First-principles data

Task: estimate the r2SCAN+rVV10 result for the reaction O-AlMeCl* + H2O → O-AlCl(OH)* + CH4 (co-reactant's ligand exchange; following O-H* + AlMe2Cl → O-AlMeCl* + CH4; the grafted Al is bonded to one O and one OH of the surface) on OH-terminated α-cristobalite SiO2(101), 4.9 single SiOH/nm² (periodic surface cell, 1.63 nm²).
Answer: new Al-O bond length in the product 1.71 Å and new H-O bond length in the product 0.98 Å